First-principles data

[r2SCAN meta-GGA] Cr4WNb5 (P4/mmm, #123): C33 = 369.9 GPa, C44 = 34.76 GPa, Poisson's ratio (Hill) = 0.380, polycrystalline longitudinal sound velocity = 5.605 km/s, polycrystalline transverse sound velocity = 2.468 km/s, elastic Debye temperature θ_D = 335.3 K
[DD-r²SCANH] C6H6N2O2Te (P-1, #2), +2% biaxial strain in (001), no Poisson relaxation: theoretical E_g^dir = 4.391 eV
[r2SCAN meta-GGA] Hg3Cd5S8 (P3m1, #156), P3m1 ordering, 12% unlike pairs: optical transition energy (median) = 5.005 eV, ΔE relative to the P3m1 ordered structure (25% unlike pairs) = -0.698 meV/atom
[HSE06 hybrid DFT] Ba2ZnAsBi (P21/m), -3% biaxial strain in the (010) plane, other dimensions held: average nearest-neighbor distance ⟨d_NN⟩ = 2.748 Å, shortest Bi nearest-neighbour distance = 2.779 Å, maximum distance from Bi to its first-shell neighbors = 2.779 Å
[PBEsol+SOC] Rh3Cr (Pmmn, #59): density of electronic states g(E) within roughly 0.2 eV on either side of the Fermi level = 1.067 states/eV per atom
[PET-OMat-S (machine-learned potential)] Rh2ZnCoBi8 (I4/mmm): minimum optical phonon frequency ω_min at the Γ point (imaginary modes negative) = 30.88 1/cm
[rev-vdW-DF2] HfSn2S5Se (Cm): E_f = -0.82 eV/atom
[SevenNet-0 (machine-learned potential)] PbMnSr (P4/nmm, #129) (remark: not the ground state): minimum optical phonon frequency ω_min at the Γ point (imaginary modes negative) = 38.46 1/cm